Simulation summary

PBEsol on HSE06 geometries gives a Sb dopant on a N site in β-Si3N4 in P63/m (charge -1, spin 1/2, on the N site with 3 Si at a mean 1.74 Å, about Cs symmetry, nucleus: N with 3 Si at 1.68 to 1.83 Å, 1.83 Å from the atom with the most spin, mean of 2 alike) (remark: this charge is never the stable one) a ¹⁴N isotropic hyperfine coupling constant of 54.0 MHz, a nitrogen-14 anisotropic hyperfine parameter (A∥ − a)/2 of 3.54 MHz, a ¹⁴N nuclear quadrupole coupling constant of -1.73 MHz and a net unpaired spin inside the atomic Voronoi polyhedron of 0.093 electrons.